monoclinic Pd5Si [C2/m, no. 12] by r²SCAN → mean atomic volume 14.6 Å³ per atom